1. AuSbO4 [Cc]: r²SCAN enthalpy of formation -0.8 eV/atom
2. cubic CoP3 (cobalt triphosphide) [Im-3, cubic]: r²SCAN modulus of rigidity 131 GPa, tensile modulus 308 GPa, Poisson ratio 0.18, mass density 4.44 g/cm^3, bulk modulus of elasticity 158 GPa, A^U 0.02 [experimental value: density 4.41 g/cm³ (skutterudite, 298 K, X-ray density), bulk modulus 152 GPa (skutterudite)]
3. triclinic Hg6As2BrCl2 [P-1, triclinic]: r2SCAN+rVV10 V/N 27 Å3/atom
4. hexagonal Ba4CaInAl5 [P-6m2, hexagonal]: r²SCAN abs. cross section per particle volume (small sphere in water, 400–700 nm) 18 μm²/μm³, abs. cross section per particle volume (small sphere in water, 700–1350 nm) 6.6 μm²/μm³
5. tetragonal Sc3PdPt2 [P4/mmm, tetragonal]: r²SCAN V/N 18 Å3/atom
6. tetragonal RuPd3Al4 [P4/mmm, tetragonal]: r²SCAN (remark: metallic, and in good metals electrons carry most of the heat) ratio of bulk to shear moduli (K/G) 2.29, compressional wave velocity 6.05 km s⁻¹, S-wave velocity V_S 3.18 km s⁻¹, mean sound velocity v_m 3.55 km s⁻¹, Debye temperature 439 K, minimal lattice thermal conductivity (k_min) 1.2 W/(m K)
7. monoclinic KAgAlF6 [C2, monoclinic]: r²SCAN opposite-spin valence band edge below the VBM 0.33 eV, absolute difference between majority- and minority-spin CBM energies 4.38 eV
8. tetragonal Sc6CoRu [I4/mmm, tetragonal]: r²SCAN real permittivity ε′ at 633 nm 5.2, imaginary part of the dielectric constant at a wavelength of 633 nm 16
9. TiPd2Zn2In [P-3m1]: r²SCAN n(Ti 3d) per atom summed over filled states 3.0, Ti 3d-band center vs. E_F (occupied states) -1.63 eV, n(Pd 4d) per atom summed over filled states 9.4, Pd 4d-band center vs. E_F (occupied states) -3.39 eV, n(Zn 3d) per atom summed over filled states 10, Zn 3d-band center vs. E_F (occupied states) -7.45 eV
10. orthorhombic Y4Pd3Ge [Pmm2, orthorhombic]: r²SCAN distance between the nearest palladium and germanium atoms 2.79 Å, nearest-neighbour spacing d(Pd–Pd) 2.82 Å, distance between the nearest yttrium and palladium atoms 2.95 Å, distance between the nearest yttrium and germanium atoms 2.98 Å
11. Cu3AuZn2 [C2/c]: r²SCAN maximum ρλ over the transport axes 9.18 ×10⁻¹⁶ Ω m²
12. rhombohedral La6CoRh2Pd [R3, rhombohedral]: r²SCAN Im ε_inter at ħω = 3 eV 14, Im ε_inter at ħω = 5 eV 5.9